[DFT-PBEsol] Nb3Mo3Al2 (space group R32), +2% biaxial strain in the (0001) plane: strain component in the direction normal to (0001) = -1.869 %
[DFT-PBEsol] pre-perovskite TiPbO₃ (space group I4/m), under biaxial strain of +3% in the (001) plane: strain component in the direction normal to (001) = -1.441 %
[DFT-PBE] hexagonal Ni₂SeS (space group P6̄m2), shear strain of +3.6% between the [11̄00] and [0001] directions: average nearest-neighbor distance = 2.385 Å, shortest S–neighbor distance in the first coordination shell = 2.352 Å, maximum distance from S to its first-shell neighbors = 2.500 Å
[DFT-r2SCAN] monoclinic Mo₂VNaO₈ (space group C2/c): magnetic moment per atom = 0.00 μB/atom